1. InGaZnO$_{4}$ in the amorphous state, H that isn't a hydroxyl's at interstitial H (charge 0; with a neutral H atom or a hole on O): LAK on r2SCAN geometries (remark: a learned potential made the glass; such forms are almost never the stable ones; some sites aren't minima in HSE06; most sites ionize in HSE06) isotropic part of the hydrogen-1 hyperfine tensor averaged over 17 sites 856 MHz, minimum isotropic ¹H HFCC across 17 sites 378 MHz, A$_{iso}$(¹H) (maximum of 17 sites) 1131 MHz, standard deviation (1σ) of the ¹H isotropic hyperfine coupling constant over 17 sites 238 MHz, isotropic ¹H hyperfine coupling (mean over the 4 sites where it's bonded to 1 In and 1 Zn) 616 MHz, isotropic ¹H hyperfine coupling (mean over the 9 sites where it's bonded to 1 Zn) 1034 MHz